Relaxed structures from a DFT study of a W vacancy near the interface of amorphous HfO2 on monolayer WSe2

They can include metastable forms and reference structures, such as a clean host or a free molecule. Learned potentials proposed many of the starting structures, and made any amorphous part.

A periodic cell (H8Hf50O104Se32W15, charge -1, net moment 1 μB), relaxed in r2SCAN+rVV10:
209
Lattice="13.1978 0 0 0 11.4296 0 0 0 20.1295" pbc="T T T"
Se 0.347 3.501 1.543
Se 8.627 6.407 1.539
Se 1.943 0.614 1.596
Se 8.651 0.663 1.579
Se 11.91 0.661 1.57
Se 7.003 3.518 1.554
Se 10.304 3.505 1.559
Se 2.013 6.325 1.591
Se 5.263 6.34 1.562
Se 11.938 6.353 1.568
Se 0.364 9.193 1.571
Se 10.284 9.24 1.58
Se 6.968 9.297 1.607
Se 3.669 3.377 1.666
Se 3.612 9.339 1.715
Se 5.314 0.675 1.764
W 8.659 2.576 3.232
W 11.929 2.563 3.247
W 0.35 5.383 3.247
W 3.639 5.36 3.247
W 6.985 5.43 3.196
W 10.28 5.42 3.21
W 5.289 8.268 3.21
W 8.623 8.296 3.231
W 11.922 8.252 3.242
W 0.311 11.081 3.243
W 1.893 2.502 3.268
W 5.453 2.58 3.307
W 1.996 8.225 3.264
W 10.29 11.146 3.254
W 7.067 11.18 3.314
Se 2.077 0.592 4.795
Se 5.303 6.354 4.846
Se 8.711 0.699 4.949
Se 11.932 0.662 4.931
Se 3.645 3.42 4.889
Se 10.284 3.539 4.899
Se 7.076 3.589 4.907
Se 1.996 6.318 4.914
Se 8.626 6.38 4.861
Se 11.904 6.354 4.913
Se 0.362 9.197 4.927
Se 6.95 9.231 4.898
Se 10.274 9.222 4.914
Se 3.65 9.255 4.854
Se 0.327 3.514 4.953
Se 5.502 0.761 5.116
H 2.882 5.773 7.09
H 5.831 6.651 7.054
O 5.438 3.456 7.24
H 8.489 7.05 7.305
H 0.406 0.35 7.489
O 3.547 6.103 7.71
O 0.146 10.867 7.708
O 0.964 2.097 7.762
O 10.992 2.506 7.817
O 6.155 6.299 7.899
Hf 5.986 1.692 7.955
O 8.405 7.729 7.99
O 2.824 9.395 8.203
O 4.041 0.974 8.273
O 7.99 1.348 8.424
O 13.106 5.044 8.5
Hf 12.703 3.164 8.617
O 1.053 7.677 8.55
Hf 5.015 4.685 8.725
O 11.948 8.65 8.91
O 6.044 11.137 8.899
O 10.689 6.401 9.025
Hf 2.416 1.899 9.072
O 3.18 3.806 9.144
Hf 3.008 7.524 9.113
Hf 0.671 9.661 9.105
Hf 9.923 2.017 9.335
Hf 10.018 8.269 9.301
O 5.021 8.534 9.332
Hf 4.092 10.493 9.271
Hf 6.84 7.477 9.476
O 5.848 2.891 9.646
O 8.781 3.745 9.588
Hf 12.744 6.701 9.56
O 9.871 11.205 9.704
O 8.113 9.199 9.849
O 2.11 11.411 9.802
Hf 7.804 11.232 9.86
O 0.849 2.916 10.234
O 6.509 5.468 10.196
O 4.1 6.059 10.212
O 11.757 1.335 10.26
O 11.307 3.643 10.328
Hf 9.923 5.183 10.587
O 1.65 6.246 10.608
O 2.254 9.05 10.633
O 8.797 7.031 10.716
O 13.056 10.578 10.925
Hf 7.283 3.322 10.99
Hf 2.364 4.362 11.001
O 8.379 1.451 11.07
O 3.191 2.126 11.119
O 13.126 8.022 11.199
O 10.495 8.979 11.214
O 4.302 10.769 11.341
Hf 11.16 11.108 11.331
O 11.571 6.07 11.396
O 6.394 7.842 11.582
O 7.064 10.498 11.681
Hf 12.637 2.646 11.802
Hf 1.695 10.992 11.829
Hf 5.235 6.066 11.896
O 8.847 4.35 12.103
Hf 1.729 7.739 12.134
Hf 8.448 8.745 12.062
O 6.286 1.899 12.28
Hf 4.386 1.281 12.414
O 0.875 4.232 12.382
O 3.75 4.697 12.394
O 6.315 4.426 12.522
O 3.827 7.81 12.457
Hf 5.279 9.369 12.604
O 0.758 1.242 12.659
O 11.253 1.239 12.729
Hf 11.7 7.652 12.658
O 9.371 10.663 12.875
Hf 7.636 0.517 13.12
O 1.361 9.494 13.173
O 11.781 3.707 13.339
O 2.949 0.159 13.35
O 9.738 8.042 13.498
O 0.447 7.078 13.6
O 5.602 11.293 13.626
O 7.148 8.933 13.706
O 11.911 9.515 13.681
O 8.557 2.246 13.782
Hf 7.847 4.222 13.915
O 3.695 2.471 13.984
Hf 0.033 5.041 14.132
O 7.973 6.223 14.098
O 5.232 6.307 14.073
Hf 10.53 2.398 14.246
O 11.441 6.19 14.153
Hf 4.29 4.351 14.43
Hf 1.879 1.528 14.466
O 2.687 5.585 14.617
O 4.8 8.995 14.636
O 0.69 3.122 14.837
Hf 10.23 10.032 14.784
O 6.247 3.868 15.077
O 9.601 4.253 15.13
Hf 6.637 7.536 15.096
Hf 0.341 9.399 15.07
O 7.706 11.352 15.11
Hf 9.749 6.489 15.154
O 10.239 0.65 15.284
Hf 3.502 7.278 15.282
O 1.227 11.237 15.449
Hf 5.63 10.734 15.573
O 2.059 8.58 15.789
O 10.163 8.345 15.937
O 11.933 10.305 16.037
O 11.506 2.6 16.095
O 13.155 5.186 16.154
O 7.954 6.839 16.447
O 5.2 7.101 16.431
O 2.292 2.079 16.478
O 4.231 3.977 16.532
O 6.68 9.349 16.606
O 6.075 1.13 16.654
O 12.889 8.012 16.83
O 4.016 11.071 16.82
Hf 8.309 0.772 16.941
O 8.136 2.856 16.873
Hf 0.249 3.218 16.9
Hf 11.407 0.58 17.132
Hf 6.204 3.397 17.079
O 10.22 5.829 17.079
O 2.958 6.582 17.108
O 9.618 10.603 17.142
Hf 10.097 3.724 17.255
Hf 1.959 0.15 17.417
O 0.089 1.19 17.597
Hf 10.81 8.91 17.792
Hf 12.371 6.12 17.903
Hf 1.683 8.004 17.852
O 9.972 1.681 17.989
Hf 3.221 3.119 18.094
O 6.456 5.14 18.052
O 11.905 4.092 18.166
Hf 8.173 6.439 18.335
Hf 4.743 6.478 18.261
O 1.388 9.951 18.309
O 1.428 3.784 18.363
O 7.329 0.054 18.548
Hf 5.093 0.508 18.451
O 8.872 8.379 18.595
Hf 7.08 9.435 18.571
O 5.241 2.586 18.665
O 11.728 10.555 18.708
O 3.125 1.135 18.789
O 9.017 4.58 18.92
O 0.792 6.618 18.892
O 11.264 7.405 18.927
O 6.468 7.495 18.925
O 3.596 8.076 18.961
H 12.664 10.443 18.957
O 3.647 4.954 19.163
H 4.075 8.902 19.233
O 5.265 10.093 19.166
H 2.73 5.272 19.288
H 8.513 3.998 19.505

A periodic cell (H8Hf50O104Se32W15, charge -1, net moment 1 μB), relaxed in r2SCAN+rVV10:
209
Lattice="13.1978 0 0 0 11.4296 0 0 0 20.1295" pbc="T T T"
Se 8.677 0.64 1.528
Se 11.9 0.635 1.541
Se 0.344 3.468 1.52
Se 6.994 3.458 1.533
Se 10.301 3.475 1.526
Se 2.005 6.271 1.523
Se 5.274 6.261 1.474
Se 11.938 6.319 1.544
Se 8.626 6.368 1.509
Se 0.332 9.183 1.505
Se 10.285 9.21 1.54
Se 1.938 0.591 1.569
Se 3.666 3.368 1.624
Se 7 9.274 1.564
Se 5.333 0.623 1.73
Se 3.635 9.404 1.911
W 1.92 2.489 3.225
W 8.669 2.529 3.202
W 11.918 2.532 3.217
W 0.366 5.351 3.214
W 3.647 5.356 3.205
W 6.971 5.385 3.162
W 10.276 5.383 3.178
W 1.873 8.129 3.183
W 5.415 8.096 3.151
W 11.92 8.238 3.203
W 8.641 8.269 3.194
W 0.304 11.07 3.211
W 10.283 11.112 3.222
W 5.406 2.565 3.288
W 7.093 11.199 3.261
Se 3.684 9.462 4.365
Se 2.036 0.559 4.767
Se 5.308 6.294 4.849
Se 8.622 6.345 4.825
Se 6.964 9.213 4.845
Se 11.916 0.631 4.898
Se 8.721 0.668 4.928
Se 3.631 3.425 4.868
Se 0.333 3.482 4.912
Se 7.071 3.54 4.869
Se 10.282 3.511 4.873
Se 2.001 6.307 4.888
Se 11.907 6.326 4.869
Se 0.354 9.175 4.895
Se 10.277 9.188 4.885
Se 5.505 0.724 5.078
H 5.861 6.638 7.042
H 2.862 5.726 7.119
O 5.435 3.45 7.226
H 8.497 7.051 7.291
H 0.421 0.329 7.449
O 3.552 6.092 7.69
O 0.157 10.854 7.686
O 0.969 2.093 7.75
O 10.993 2.51 7.803
Hf 5.989 1.689 7.938
O 6.164 6.291 7.895
O 8.411 7.728 7.978
O 2.863 9.381 8.155
O 4.046 0.969 8.257
O 7.993 1.344 8.409
O 13.114 5.038 8.49
O 1.063 7.675 8.533
Hf 12.708 3.157 8.601
Hf 5.02 4.678 8.715
O 11.955 8.649 8.897
O 6.046 11.135 8.891
O 10.695 6.399 9.014
Hf 2.421 1.894 9.057
O 3.185 3.802 9.134
Hf 3.019 7.521 9.095
Hf 0.672 9.656 9.091
Hf 9.925 2.017 9.319
Hf 10.024 8.266 9.289
O 5.035 8.527 9.326
Hf 4.098 10.487 9.256
Hf 12.752 6.696 9.545
Hf 6.85 7.472 9.47
O 5.856 2.885 9.631
O 8.784 3.744 9.578
O 9.875 11.205 9.69
O 8.12 9.198 9.841
Hf 7.808 11.232 9.849
O 2.115 11.399 9.779
O 11.767 1.333 10.235
O 0.855 2.913 10.221
O 6.513 5.463 10.192
O 4.105 6.057 10.199
O 11.31 3.64 10.318
Hf 9.929 5.18 10.575
O 1.652 6.241 10.594
O 2.27 9.04 10.599
O 8.804 7.03 10.704
O 13.065 10.577 10.908
Hf 7.286 3.323 10.98
Hf 2.365 4.36 10.988
O 8.38 1.451 11.057
O 3.192 2.113 11.105
O 13.135 8.024 11.181
O 10.503 8.978 11.202
O 4.297 10.763 11.333
Hf 11.169 11.109 11.31
O 11.58 6.069 11.381
O 6.403 7.839 11.576
O 7.064 10.497 11.671
Hf 12.641 2.645 11.784
Hf 1.706 10.996 11.813
Hf 5.237 6.067 11.886
O 8.846 4.354 12.091
Hf 1.737 7.74 12.116
Hf 8.453 8.747 12.052
O 6.289 1.899 12.269
Hf 4.39 1.279 12.406
O 0.878 4.227 12.37
O 3.747 4.702 12.385
O 3.834 7.81 12.444
O 6.312 4.424 12.518
O 0.762 1.238 12.643
Hf 11.708 7.653 12.641
Hf 5.285 9.369 12.595
O 11.255 1.241 12.704
O 9.372 10.662 12.861
Hf 7.638 0.516 13.11
O 1.372 9.492 13.151
O 2.952 0.159 13.343
O 11.781 3.706 13.322
O 9.746 8.046 13.488
O 0.455 7.071 13.579
O 5.604 11.292 13.617
O 7.157 8.936 13.7
O 11.922 9.513 13.668
O 8.56 2.248 13.767
Hf 7.849 4.223 13.905
O 3.696 2.473 13.971
Hf 0.03 5.039 14.114
O 7.978 6.225 14.088
O 11.444 6.193 14.137
O 5.237 6.312 14.069
Hf 10.533 2.395 14.228
Hf 4.296 4.353 14.419
Hf 1.88 1.528 14.452
O 2.7 5.589 14.623
O 4.807 8.995 14.627
O 0.688 3.12 14.821
Hf 10.239 10.024 14.765
O 6.253 3.874 15.073
O 9.604 4.253 15.117
Hf 9.753 6.488 15.142
Hf 6.64 7.539 15.09
Hf 0.348 9.398 15.061
O 7.702 11.367 15.103
O 10.257 0.64 15.254
Hf 3.511 7.285 15.28
O 1.226 11.237 15.436
Hf 5.63 10.739 15.567
O 2.069 8.589 15.781
O 10.168 8.341 15.927
O 11.935 10.292 16.032
O 11.503 2.599 16.079
O 13.152 5.185 16.136
O 7.956 6.839 16.439
O 5.206 7.112 16.436
O 2.291 2.078 16.463
O 4.232 3.969 16.517
O 6.681 9.361 16.606
O 6.071 1.129 16.655
O 12.911 8.008 16.812
O 4.017 11.066 16.818
Hf 8.3 0.771 16.941
O 8.132 2.856 16.862
Hf 0.247 3.217 16.884
Hf 11.405 0.58 17.11
Hf 6.203 3.402 17.075
O 10.22 5.827 17.067
O 2.969 6.608 17.116
O 9.612 10.606 17.122
Hf 10.096 3.723 17.239
Hf 1.958 0.151 17.406
O 0.086 1.19 17.579
Hf 1.679 8.013 17.85
Hf 10.801 8.916 17.782
Hf 12.373 6.119 17.886
O 9.969 1.678 17.971
Hf 3.22 3.117 18.079
O 11.904 4.092 18.149
O 6.45 5.146 18.05
O 1.427 3.79 18.341
Hf 8.173 6.438 18.327
Hf 4.742 6.493 18.27
O 1.393 9.957 18.306
Hf 5.09 0.508 18.454
O 7.32 0.055 18.552
O 8.871 8.383 18.581
Hf 7.08 9.437 18.575
O 5.237 2.588 18.656
O 11.714 10.563 18.695
O 3.124 1.137 18.776
O 9.014 4.576 18.902
O 0.789 6.62 18.881
O 11.266 7.408 18.905
O 6.471 7.501 18.92
O 3.584 8.074 19.037
H 12.644 10.46 18.967
O 3.639 4.956 19.136
H 2.718 5.271 19.242
H 4.096 8.913 19.218
O 5.25 10.083 19.169
H 8.517 3.997 19.495

A periodic cell (H8Hf50O104Se32W15, charge -1, net moment 1 μB), relaxed in r2SCAN+rVV10:
209
Lattice="13.1978 0 0 0 11.4296 0 0 0 20.1295" pbc="T T T"
Se 0.398 3.403 1.521
Se 2.081 6.161 1.525
Se 8.693 0.684 1.609
Se 11.909 0.684 1.554
Se 3.71 3.304 1.649
Se 7.043 3.529 1.575
Se 10.358 3.53 1.579
Se 5.317 6.391 1.629
Se 8.7 6.429 1.554
Se 12.046 6.389 1.593
Se 3.79 9.141 1.576
Se 7.085 9.314 1.623
Se 10.383 9.27 1.606
Se 2.073 0.483 1.79
Se 0.598 9.203 1.796
Se 5.329 0.629 1.863
W 0.44 5.276 3.215
W 3.667 5.271 3.22
W 7.057 5.444 3.209
W 10.36 5.446 3.22
W 1.951 2.532 3.295
W 11.966 2.55 3.277
W 5.487 2.576 3.334
W 8.709 2.605 3.254
W 8.72 8.317 3.258
W 11.982 8.281 3.284
W 5.412 8.385 3.262
W 0.181 11.229 3.337
W 7.123 11.182 3.346
W 10.335 11.181 3.293
W 2.533 9.929 3.466
Se 2.078 6.371 4.749
Se 5.328 6.38 4.801
Se 2.091 0.566 4.906
Se 3.681 3.414 4.922
Se 7.118 3.611 4.927
Se 10.334 3.579 4.915
Se 8.702 6.392 4.878
Se 12.028 6.359 4.902
Se 0.497 9.248 4.924
Se 8.74 0.736 4.979
Se 0.384 3.488 4.997
Se 10.357 9.248 4.963
Se 7.093 9.257 4.956
Se 11.879 0.729 5.053
Se 5.533 0.769 5.12
Se 3.949 9.194 5.259
H 2.944 5.906 6.923
H 5.797 6.651 7.039
O 5.413 3.451 7.228
H 8.468 7.025 7.308
H 0.359 0.363 7.525
O 3.508 6.112 7.69
O 0.084 10.886 7.744
O 0.931 2.093 7.764
O 10.963 2.503 7.821
O 6.129 6.293 7.878
Hf 5.957 1.687 7.954
O 8.378 7.716 7.98
O 2.771 9.397 8.199
O 4.008 0.967 8.26
O 7.959 1.346 8.42
O 13.069 5.035 8.505
O 1.012 7.673 8.545
Hf 12.671 3.157 8.626
Hf 4.977 4.684 8.706
O 11.913 8.646 8.906
O 6.012 11.134 8.893
O 10.656 6.394 9.016
Hf 2.388 1.894 9.069
O 3.15 3.8 9.137
Hf 2.965 7.513 9.091
Hf 0.632 9.658 9.111
Hf 9.893 2.013 9.338
Hf 9.986 8.262 9.294
O 4.987 8.532 9.31
Hf 4.058 10.486 9.261
Hf 6.804 7.474 9.458
O 5.812 2.891 9.637
O 8.751 3.743 9.579
Hf 12.71 6.696 9.556
O 9.843 11.202 9.701
O 8.082 9.193 9.831
Hf 7.776 11.226 9.849
O 2.08 11.41 9.802
O 0.822 2.908 10.237
O 6.474 5.465 10.177
O 4.065 6.057 10.188
O 11.725 1.333 10.266
O 11.276 3.638 10.333
Hf 9.894 5.179 10.58
O 1.618 6.243 10.602
O 2.221 9.053 10.628
O 8.766 7.027 10.709
O 13.024 10.577 10.933
Hf 7.25 3.322 10.976
Hf 2.332 4.358 10.991
O 8.351 1.447 11.064
O 3.164 2.12 11.112
O 13.095 8.022 11.192
O 10.463 8.974 11.208
O 4.279 10.764 11.329
Hf 11.128 11.104 11.333
O 11.538 6.07 11.39
O 6.361 7.837 11.562
O 7.043 10.492 11.669
Hf 12.612 2.64 11.807
Hf 1.667 10.991 11.827
Hf 5.202 6.061 11.876
Hf 8.422 8.738 12.049
O 8.821 4.338 12.093
Hf 1.701 7.738 12.123
O 6.261 1.9 12.271
Hf 4.362 1.276 12.403
O 0.849 4.229 12.379
O 3.724 4.689 12.378
O 3.799 7.802 12.439
O 6.293 4.427 12.507
Hf 5.25 9.36 12.587
O 0.735 1.241 12.663
O 11.23 1.234 12.737
Hf 11.673 7.65 12.655
O 9.351 10.662 12.866
Hf 7.616 0.514 13.102
O 1.335 9.491 13.17
O 2.927 0.155 13.344
O 11.761 3.704 13.343
O 9.706 8.035 13.491
O 0.422 7.074 13.59
O 5.583 11.288 13.608
O 7.116 8.924 13.686
O 11.881 9.511 13.679
O 8.536 2.237 13.78
Hf 7.825 4.212 13.901
O 3.675 2.466 13.976
O 5.203 6.297 14.049
Hf 0.015 5.041 14.13
O 7.95 6.212 14.084
Hf 10.508 2.399 14.25
O 11.42 6.189 14.151
Hf 4.267 4.345 14.416
Hf 1.86 1.525 14.464
O 2.657 5.572 14.602
O 4.769 8.986 14.618
O 0.675 3.122 14.838
Hf 10.197 10.037 14.785
O 6.223 3.853 15.058
O 9.582 4.251 15.122
Hf 9.723 6.486 15.144
Hf 6.612 7.524 15.072
Hf 0.314 9.4 15.065
O 7.698 11.321 15.087
O 10.2 0.657 15.299
Hf 3.471 7.263 15.271
O 1.21 11.235 15.449
Hf 5.612 10.721 15.547
O 2.027 8.563 15.779
O 10.149 8.342 15.926
O 11.91 10.319 16.025
O 11.494 2.597 16.096
O 13.137 5.188 16.153
O 7.936 6.855 16.425
O 5.179 7.079 16.401
O 2.28 2.079 16.475
O 4.22 3.985 16.531
O 6.064 1.117 16.613
O 6.657 9.334 16.581
O 12.85 8.021 16.825
O 4 11.064 16.803
Hf 8.298 0.767 16.91
O 8.126 2.848 16.853
Hf 0.24 3.223 16.902
Hf 11.392 0.58 17.138
Hf 6.195 3.39 17.061
O 10.177 5.825 17.08
O 2.935 6.557 17.096
O 9.601 10.59 17.138
Hf 10.082 3.716 17.257
Hf 1.938 0.153 17.417
O 0.075 1.194 17.604
Hf 1.674 7.998 17.845
Hf 10.807 8.903 17.78
Hf 12.353 6.124 17.902
O 9.953 1.677 17.989
O 6.465 5.136 18.014
Hf 3.214 3.124 18.095
O 11.889 4.094 18.165
Hf 4.735 6.467 18.231
Hf 8.173 6.429 18.308
O 1.377 9.947 18.298
Hf 5.081 0.495 18.408
O 1.424 3.783 18.366
O 7.314 0.048 18.516
Hf 7.082 9.426 18.535
O 5.248 2.558 18.643
O 8.863 8.372 18.586
O 11.713 10.549 18.707
O 3.116 1.132 18.786
O 9.004 4.569 18.925
O 0.756 6.642 18.886
O 11.233 7.396 18.926
O 6.458 7.489 18.901
O 3.614 8.1 18.875
H 12.644 10.436 18.975
H 4.111 8.927 19.126
O 3.746 4.91 19.184
O 5.271 10.091 19.156
H 8.493 3.991 19.509
H 2.921 5.221 19.619

A periodic cell (H8Hf50O104Se32W15), relaxed in r2SCAN+rVV10:
209
Lattice="13.1978 0 0 0 11.4296 0 0 0 20.1295" pbc="T T T"
Se 8.67 0.681 1.589
Se 11.91 0.677 1.583
Se 0.388 3.479 1.577
Se 7.003 3.507 1.591
Se 10.316 3.519 1.574
Se 2.025 6.326 1.585
Se 5.294 6.281 1.56
Se 8.635 6.415 1.551
Se 11.946 6.374 1.569
Se 0.403 9.216 1.595
Se 3.675 9.181 1.601
Se 6.976 9.32 1.606
Se 10.295 9.255 1.581
Se 2.031 0.55 1.691
Se 3.681 3.393 1.697
Se 5.288 0.68 1.828
W 5.267 8.234 3.143
W 0.359 5.403 3.244
W 7.006 5.431 3.219
W 10.293 5.439 3.221
W 8.633 8.311 3.232
W 11.933 8.277 3.248
W 0.341 11.143 3.239
W 8.677 2.579 3.254
W 11.937 2.569 3.266
W 3.647 5.372 3.265
W 2.022 8.202 3.29
W 10.303 11.148 3.269
W 7.067 11.239 3.321
W 1.945 2.534 3.351
W 5.429 2.615 3.359
Se 5.314 6.378 4.85
Se 3.624 9.247 4.821
Se 2.065 0.687 4.897
Se 7.093 3.595 4.935
Se 10.299 3.56 4.916
Se 1.989 6.31 4.93
Se 8.64 6.402 4.875
Se 11.919 6.38 4.918
Se 0.389 9.228 4.922
Se 10.279 9.231 4.926
Se 6.919 9.255 4.861
Se 8.73 0.707 4.97
Se 11.95 0.674 4.954
Se 3.665 3.486 4.965
Se 0.322 3.553 4.965
Se 5.518 0.768 5.144
H 5.763 6.71 7.075
O 5.46 3.466 7.245
H 2.764 5.636 7.293
H 8.493 7.019 7.328
H 0.397 0.359 7.515
O 3.52 6.084 7.697
O 0.141 10.866 7.694
O 0.959 2.103 7.757
O 10.996 2.503 7.813
O 6.114 6.33 7.894
Hf 5.987 1.705 7.992
O 8.403 7.718 7.991
O 2.831 9.395 8.185
O 4.037 0.981 8.264
O 7.991 1.351 8.425
O 13.114 5.052 8.476
O 1.054 7.68 8.542
Hf 12.702 3.175 8.619
Hf 5.012 4.697 8.729
O 11.947 8.649 8.903
O 6.041 11.144 8.906
O 10.69 6.399 9.022
Hf 2.412 1.902 9.072
O 3.176 3.811 9.133
Hf 3.008 7.533 9.114
Hf 0.665 9.662 9.103
Hf 9.93 2.018 9.338
Hf 10.017 8.267 9.304
O 5.015 8.538 9.332
Hf 4.087 10.497 9.265
Hf 6.837 7.483 9.479
O 8.784 3.746 9.587
Hf 12.745 6.701 9.555
O 5.837 2.898 9.66
O 9.875 11.207 9.704
O 8.114 9.199 9.843
O 2.104 11.409 9.788
Hf 7.809 11.231 9.862
O 0.849 2.923 10.231
O 6.51 5.476 10.18
O 4.094 6.058 10.214
O 11.755 1.339 10.268
O 11.313 3.649 10.32
Hf 9.925 5.185 10.588
O 1.646 6.247 10.601
O 2.257 9.047 10.618
O 8.799 7.032 10.719
O 13.059 10.581 10.919
Hf 7.293 3.322 10.992
Hf 2.364 4.365 11
O 8.383 1.451 11.07
O 3.186 2.121 11.111
O 13.125 8.027 11.191
O 10.496 8.979 11.213
O 4.289 10.772 11.336
Hf 11.164 11.107 11.335
O 11.575 6.072 11.392
O 6.391 7.843 11.577
O 7.064 10.499 11.676
Hf 12.638 2.649 11.805
Hf 1.702 11.001 11.822
Hf 5.236 6.065 11.893
O 8.857 4.341 12.104
Hf 1.724 7.743 12.128
Hf 8.449 8.747 12.062
O 6.288 1.903 12.279
Hf 4.387 1.287 12.412
O 0.878 4.237 12.382
O 3.758 4.685 12.388
O 6.329 4.433 12.511
O 3.821 7.809 12.453
Hf 5.274 9.37 12.593
O 0.762 1.246 12.654
O 11.258 1.238 12.736
Hf 11.698 7.654 12.654
O 9.37 10.664 12.872
Hf 7.638 0.518 13.116
O 1.362 9.501 13.162
O 2.95 0.163 13.349
O 11.785 3.708 13.343
O 9.738 8.046 13.5
O 0.444 7.091 13.6
O 5.602 11.295 13.614
O 7.144 8.936 13.7
O 11.909 9.524 13.67
O 8.559 2.244 13.786
Hf 7.849 4.22 13.914
O 3.693 2.471 13.984
Hf 0.037 5.046 14.133
O 7.977 6.222 14.089
O 5.227 6.302 14.06
Hf 10.532 2.398 14.249
O 11.442 6.193 14.152
Hf 4.281 4.352 14.427
Hf 1.876 1.529 14.462
O 2.675 5.586 14.598
O 4.794 8.996 14.623
O 0.692 3.126 14.84
Hf 10.229 10.031 14.779
O 6.242 3.866 15.069
O 9.603 4.255 15.135
Hf 6.633 7.532 15.078
Hf 0.338 9.402 15.056
O 7.704 11.344 15.106
Hf 9.749 6.489 15.151
O 10.228 0.649 15.294
Hf 3.492 7.279 15.264
O 1.223 11.238 15.444
Hf 5.628 10.731 15.555
O 2.054 8.584 15.781
O 10.162 8.345 15.936
O 11.931 10.303 16.033
O 11.506 2.597 16.101
O 13.151 5.187 16.158
O 7.947 6.845 16.435
O 5.191 7.095 16.409
O 2.292 2.077 16.479
O 4.228 3.986 16.535
O 6.072 1.132 16.637
O 6.67 9.343 16.594
O 12.884 8.008 16.834
O 4.014 11.067 16.81
Hf 8.31 0.77 16.932
O 8.136 2.854 16.874
Hf 0.245 3.219 16.9
Hf 11.404 0.576 17.135
Hf 6.2 3.385 17.066
O 10.202 5.834 17.092
O 2.945 6.567 17.086
O 9.616 10.599 17.156
Hf 10.096 3.722 17.258
Hf 1.949 0.146 17.412
O 0.088 1.188 17.601
Hf 1.681 8.001 17.836
Hf 10.809 8.907 17.79
Hf 12.371 6.124 17.907
O 9.971 1.68 17.995
O 6.458 5.13 18.041
Hf 3.217 3.111 18.088
O 11.901 4.097 18.171
Hf 4.739 6.461 18.227
Hf 8.172 6.431 18.315
O 1.384 9.947 18.313
Hf 5.085 0.499 18.422
O 1.425 3.774 18.372
O 7.32 0.048 18.536
Hf 7.077 9.425 18.548
O 8.867 8.371 18.601
O 5.237 2.574 18.662
O 11.741 10.546 18.71
O 3.119 1.126 18.791
O 9.011 4.574 18.931
O 0.796 6.618 18.897
O 11.267 7.409 18.939
O 6.458 7.487 18.915
O 3.614 8.083 18.9
H 12.688 10.421 18.915
O 3.637 4.952 19.168
H 4.105 8.909 19.16
O 5.266 10.097 19.176
H 2.715 5.268 19.255
H 8.474 3.983 19.475
